CaAgF3 in R3c by r²SCAN => density ρ 4.39 g/cm3, formation energy with respect to competing phases 75 meV/atom, atomisation energy per atom 4.45 eV/atom
defect chalcopyrite mercury gallium selenide by r²SCAN => density ρ 5.95 g/cm3, formation energy with respect to competing phases -31 meV/atom, atomisation energy per atom 2.93 eV/atom; vs experimental value: density 6.1 g/cm³ (direct experimental density, not x-ray)
pyrochlore gadolinium titanate by r²SCAN => density ρ 6.58 g/cm3, formation energy with respect to competing phases -7 meV/atom, atomisation energy per atom 6.98 eV/atom; vs experimental value: density 6660 kg/m³, or 6.66 g/cm³
Zr₂ReIn in P4/mmm by PBEsol => density ρ 10.29 g/cm3, formation energy with respect to competing phases 23 meV/atom, Fermi-level density of states 0.30 per eV per atom
Mo2Fe3Si in P63/mmc by OFR2 => density ρ 8.80 g/cm3, Fermi-level density of states 0.83 per eV per atom
Li₂Ca₄Si₄O₁₃ in P1̄ by r²SCAN => density ρ 2.74 g/cm3, formation energy with respect to competing phases 104 meV/atom, atomisation energy per atom 5.96 eV/atom
V₄Si₄O₁₃ in P1̄ by r2SCAN+U+rVV10 => density ρ 3.72 g/cm3, formation energy with respect to competing phases 80 meV/atom
Ti₃Ni₄As₄ in Pm by r²SCAN => density ρ 7.07 g/cm3, formation energy with respect to competing phases -30 meV/atom, atomisation energy per atom 4.77 eV/atom, Fermi-level density of states 0.21 per eV per atom
Al2GeSe in I-42d by r²SCAN => density ρ 3.61 g/cm3, formation energy with respect to competing phases 13 meV/atom, atomisation energy per atom 3.84 eV/atom
TlNi₂S₂ in I4/mmm by r²SCAN => density ρ 6.97 g/cm3, formation energy with respect to competing phases 55 meV/atom, atomisation energy per atom 3.85 eV/atom, Fermi-level density of states 0.66 per eV per atom
MnCr2O4 in Fd-3m by r2SCAN+U => density ρ 4.91 g/cm3; vs experimental value: density 4.952 g/cm³ (spinel, X-ray)
VSe₅ in Cmcm by r2SCAN+rVV10 => density ρ 5.17 g/cm3, formation energy with respect to competing phases 15 meV/atom, atomisation energy per atom 3.49 eV/atom, Fermi-level density of states 0.02 per eV per atom